Simulation summary

Crystal & System & Theory & Remark & Calculated band gap (counting any defect levels) [eV] \\
\hline
polar orthorhombic (Pca21) Hf0.5Zr0.5O2 with Ge on 6.25% of the cation sites & clamped to the polar phase's (001) plane at +3% biaxial strain, in its own lowest orientation, one quasi-random Hf15Zr15Ge2O64 cell & HSE06 on r²SCAN+rVV10 geometries & not checked against measurements; the best-oriented polar phase is strongly distorted & 5.70 \\